{"compound": "tetragonal Al2S2Te", "space_group": "#109", "system": "constrained to the Ga2S2Te lattice", "method": "LDA", "computed min. direct gap [eV]": 2.748}
{"compound": "trigonal SnGe3Si8", "space_group": "#156", "system": "-2% strain applied along the [0001] axis", "method": "GFN1-xTB (tight binding)", "remark": "doubtful: the gap is so narrow that the bands may be crossed or inverted", "computed min. direct gap [eV]": 0.624}